Calculated properties

cubic CoPd3 in Pm-3m
functional: r2SCAN meta-GGA
cobalt electric field gradient (V_zz): 0.00 ×10²¹ V/m²
palladium electric field gradient (V_zz): -2.18 ×10²¹ V/m²
EFG asymmetry parameter η at the Pd site: 0.00
abs(C_Q) for Pd: 34.8 MHz
highest NQR transition frequency for Pd: 10.4 MHz